one Ca atom on free-standing monolayer 1H-MoS2 with Re in place of one Mo, where it lands, in a periodic sheet of 81 atoms by HSE06+rVV10 on r2SCAN+rVV10 geometries => highest filled level relative to the vacuum (on the atom's side) -3.73 eV, lowest empty level relative to the vacuum (on the atom's side) -3.20 eV